PBEsol predicts that C14 Ta<sub>2</sub>Ni<sub>3</sub>Si has a modulus of rigidity of 125 GPa and a Young's modulus of elasticity of 320 GPa. r2SCAN gives orthorhombic BiMg<sub>2</sub>O<sub>2</sub>(PO<sub>4</sub>) (Pnma) a modulus of rigidity of 52 GPa and a Young's modulus of elasticity of 132 GPa. r2SCAN gives tetragonal Ta<sub>2</sub>MnB<sub>2</sub> (P4/mbm) a modulus of rigidity of 205 GPa and a Young's modulus of elasticity of 485 GPa. r2SCAN gives orthorhombic YMoO<sub>3</sub> (Pnma) a modulus of rigidity of 72 GPa and a Young's modulus of elasticity of 191 GPa.